First-principles data

crystal  symmetry  theory  result
YRhIr2B  P4/mmm, #123  r2SCAN meta-GGA  plasma frequency 3.82 eV; rms Fermi velocity 3.78 ×10⁵ m/s; resistivity times mean free path 13.3 ×10⁻¹⁶ Ω m²; lowest plasma frequency 3.80 eV; highest plasma frequency 3.86 eV; resistivity times mean free path along best axis 12.8 ×10⁻¹⁶ Ω m²
Ba3EuNb2O9  P-3m1, #164  r2SCAN meta-GGA  plasma frequency 1.00 eV; rms Fermi velocity 1.36 ×10⁵ m/s; resistivity times mean free path 105 ×10⁻¹⁶ Ω m²; lowest plasma frequency 0.95 eV; highest plasma frequency 1.08 eV; resistivity times mean free path along best axis 93.1 ×10⁻¹⁶ Ω m²
Zr8CoNi2  I4/mmm, #139  r2SCAN meta-GGA  plasma frequency 2.81 eV; rms Fermi velocity 2.65 ×10⁵ m/s; resistivity times mean free path 18.5 ×10⁻¹⁶ Ω m²; lowest plasma frequency 2.79 eV; highest plasma frequency 2.86 eV; resistivity times mean free path along best axis 18.2 ×10⁻¹⁶ Ω m²
Cu3Ag2Au2  C2/m  r2SCAN meta-GGA  plasma frequency 7.55 eV; rms Fermi velocity 11.0 ×10⁵ m/s; resistivity times mean free path 9.77 ×10⁻¹⁶ Ω m²; lowest plasma frequency 7.35 eV; highest plasma frequency 7.70 eV; resistivity times mean free path along best axis 9.26 ×10⁻¹⁶ Ω m²
Ta6MoFe5  Cmmm  r2SCAN meta-GGA  plasma frequency 3.50 eV; rms Fermi velocity 3.20 ×10⁵ m/s; resistivity times mean free path 14.1 ×10⁻¹⁶ Ω m²; lowest plasma frequency 3.16 eV; highest plasma frequency 3.76 eV; resistivity times mean free path along best axis 12.6 ×10⁻¹⁶ Ω m²
La2Ir3Pd2B4  Fmmm, #69  r2SCAN meta-GGA  plasma frequency 3.08 eV; rms Fermi velocity 3.66 ×10⁵ m/s; resistivity times mean free path 20.6 ×10⁻¹⁶ Ω m²; lowest plasma frequency 2.50 eV; highest plasma frequency 3.49 eV; resistivity times mean free path along best axis 16.3 ×10⁻¹⁶ Ω m²
ZrCuGe  Pnma  r2SCAN meta-GGA  plasma frequency 3.14 eV; rms Fermi velocity 3.89 ×10⁵ m/s; resistivity times mean free path 20.1 ×10⁻¹⁶ Ω m²; lowest plasma frequency 2.70 eV; highest plasma frequency 3.77 eV; resistivity times mean free path along best axis 14.2 ×10⁻¹⁶ Ω m²
Pd9Ag2Sn  P4/mmm, #123  r2SCAN meta-GGA  plasma frequency 3.98 eV; rms Fermi velocity 3.24 ×10⁵ m/s; resistivity times mean free path 12.8 ×10⁻¹⁶ Ω m²; lowest plasma frequency 3.65 eV; highest plasma frequency 4.13 eV; resistivity times mean free path along best axis 12.3 ×10⁻¹⁶ Ω m²
NiRhIr  Imm2, #44  r2SCAN meta-GGA  plasma frequency 5.87 eV; rms Fermi velocity 3.69 ×10⁵ m/s; resistivity times mean free path 5.71 ×10⁻¹⁶ Ω m²; lowest plasma frequency 5.33 eV; highest plasma frequency 6.44 eV; resistivity times mean free path along best axis 5.08 ×10⁻¹⁶ Ω m²
CaIrInSn  Amm2  r2SCAN meta-GGA  plasma frequency 4.25 eV; rms Fermi velocity 6.20 ×10⁵ m/s; resistivity times mean free path 17.5 ×10⁻¹⁶ Ω m²; lowest plasma frequency 3.32 eV; highest plasma frequency 4.96 eV; resistivity times mean free path along best axis 13.0 ×10⁻¹⁶ Ω m²
Ti3Ta2Nb2  C2/m, #12  r2SCAN meta-GGA  plasma frequency 5.22 eV; rms Fermi velocity 3.45 ×10⁵ m/s; resistivity times mean free path 6.65 ×10⁻¹⁶ Ω m²; lowest plasma frequency 4.50 eV; highest plasma frequency 6.03 eV; resistivity times mean free path along best axis 4.91 ×10⁻¹⁶ Ω m²
Ru2AuZn9  P4/mmm, #123  r2SCAN meta-GGA  plasma frequency 4.57 eV; rms Fermi velocity 5.76 ×10⁵ m/s; resistivity times mean free path 14.7 ×10⁻¹⁶ Ω m²; lowest plasma frequency 3.68 eV; highest plasma frequency 4.96 eV; resistivity times mean free path along best axis 12.7 ×10⁻¹⁶ Ω m²
CaMg3Ni8  R3m  r2SCAN meta-GGA  plasma frequency 3.49 eV; rms Fermi velocity 2.86 ×10⁵ m/s; resistivity times mean free path 13.3 ×10⁻¹⁶ Ω m²; lowest plasma frequency 3.17 eV; highest plasma frequency 3.65 eV; resistivity times mean free path along best axis 12.4 ×10⁻¹⁶ Ω m²
Hf3Zr3MnTe2  P-62m, #189  r2SCAN meta-GGA  plasma frequency 2.54 eV; rms Fermi velocity 3.27 ×10⁵ m/s; resistivity times mean free path 26.6 ×10⁻¹⁶ Ω m²; lowest plasma frequency 1.49 eV; highest plasma frequency 3.86 eV; resistivity times mean free path along best axis 12.0 ×10⁻¹⁶ Ω m²
LaTiAlGe2  I-4m2  r2SCAN meta-GGA  plasma frequency 2.06 eV; rms Fermi velocity 2.64 ×10⁵ m/s; resistivity times mean free path 34.2 ×10⁻¹⁶ Ω m²; lowest plasma frequency 1.91 eV; highest plasma frequency 2.33 eV; resistivity times mean free path along best axis 29.4 ×10⁻¹⁶ Ω m²
CrTa2Se6  C2/m, #12  r2SCAN+rVV10  plasma frequency 2.89 eV; rms Fermi velocity 5.32 ×10⁵ m/s; resistivity times mean free path 32.1 ×10⁻¹⁶ Ω m²; lowest plasma frequency 0.85 eV; highest plasma frequency 4.25 eV; resistivity times mean free path along best axis 15.2 ×10⁻¹⁶ Ω m²
ScFe2P2  I4/mmm  r2SCAN meta-GGA  plasma frequency 3.87 eV; rms Fermi velocity 3.84 ×10⁵ m/s; resistivity times mean free path 14.4 ×10⁻¹⁶ Ω m²; lowest plasma frequency 3.34 eV; highest plasma frequency 4.76 eV; resistivity times mean free path along best axis 10.5 ×10⁻¹⁶ Ω m²
Y3Rh2Si3  Cmcm, #63  r2SCAN meta-GGA  plasma frequency 2.27 eV; rms Fermi velocity 2.79 ×10⁵ m/s; resistivity times mean free path 28.4 ×10⁻¹⁶ Ω m²; lowest plasma frequency 1.86 eV; highest plasma frequency 2.80 eV; resistivity times mean free path along best axis 19.8 ×10⁻¹⁶ Ω m²
Ca2Au3Al4Ge  P-4m2, #115  r2SCAN meta-GGA  plasma frequency 5.13 eV; rms Fermi velocity 7.05 ×10⁵ m/s; resistivity times mean free path 13.7 ×10⁻¹⁶ Ω m²; lowest plasma frequency 3.44 eV; highest plasma frequency 5.80 eV; resistivity times mean free path along best axis 10.9 ×10⁻¹⁶ Ω m²
Ta5Ni  C2/m, #12  r2SCAN meta-GGA  plasma frequency 4.75 eV; rms Fermi velocity 4.33 ×10⁵ m/s; resistivity times mean free path 10.3 ×10⁻¹⁶ Ω m²; lowest plasma frequency 3.63 eV; highest plasma frequency 5.31 eV; resistivity times mean free path along best axis 8.25 ×10⁻¹⁶ Ω m²
CuCrTe4  P2/m  r2SCAN+rVV10  plasma frequency 1.63 eV; rms Fermi velocity 3.02 ×10⁵ m/s; resistivity times mean free path 72.9 ×10⁻¹⁶ Ω m²; lowest plasma frequency 0.91 eV; highest plasma frequency 2.01 eV; resistivity times mean free path along best axis 54.4 ×10⁻¹⁶ Ω m²
SrAg2Zn10  Fmmm  r2SCAN meta-GGA  plasma frequency 5.97 eV; rms Fermi velocity 7.80 ×10⁵ m/s; resistivity times mean free path 11.8 ×10⁻¹⁶ Ω m²; lowest plasma frequency 5.19 eV; highest plasma frequency 6.92 eV; resistivity times mean free path along best axis 9.64 ×10⁻¹⁶ Ω m²
ScMgAg2  Fm-3m  r2SCAN meta-GGA  plasma frequency 5.58 eV; rms Fermi velocity 6.14 ×10⁵ m/s; resistivity times mean free path 10.2 ×10⁻¹⁶ Ω m²
Mn2Zn6Al  Fmmm, #69  r2SCAN meta-GGA  plasma frequency 4.70 eV; rms Fermi velocity 5.34 ×10⁵ m/s; resistivity times mean free path 13.2 ×10⁻¹⁶ Ω m²; lowest plasma frequency 4.48 eV; highest plasma frequency 4.98 eV; resistivity times mean free path along best axis 11.3 ×10⁻¹⁶ Ω m²